Simulation summary

r²SCAN predicts that In$_2$Te$_3$ (Cc) has a least direct gap in r2SCAN, from whose bands the model starts of 1.09 eV. Measurements on In2Te3 (F-43m) find a smallest direct gap of 1.14 eV (298 K).